Calculated properties

When the band of the Si-O stretch of OH bonded to Si (one mode per cell) at the reacting site after the step O-H* + Hf(OEt)4 → O-Hf(OEt)3* + EtOH on low-cristobalite SiO2(101) (single-silanol coverage: 4.9 nm⁻²) (cell area 1.6 nm²) is calculated with rev-vdW-DF2 (remark: the product may have lower forms), the average length of the stretching bonds is 1.625 angstrom. When the band of the Si-O stretch of O bonded to Mo and Si (mixed with the Mo-O stretch of O bonded to Mo and Si; one mode per cell) at the reacting site after the step O-H* + MoO2Cl2 → O-MoO2Cl* + HCl on silicon (100)-(2×1) surface with one OH group and one hydrogen atom per dimer and the groups lined up on one side of the row (cell area 1.2 nm²) is calculated with PBEsol (remark: the product may have lower forms), the average length of the stretching bonds is 1.692 angstrom.